crystal; method; result
film of Bi₂Te₃ (0001) [R3̄m] on MoO₃ (100) [Pnma]; r2SCAN+rVV10; "work of separation per unit area 0.24 J m⁻²; minimum interfacial distance 3.28 angstrom; interface dipole barrier -1.27 eV"
film of TiSi₂ (010) [Cmcm] on NbIr (110) [P4/mmm]; r2SCAN+rVV10; "work of separation per unit area 4.73 J m⁻²; minimum interfacial distance 2.35 angstrom; contact potential difference Φ(TiSi₂) − Φ(NbIr) -0.38 eV"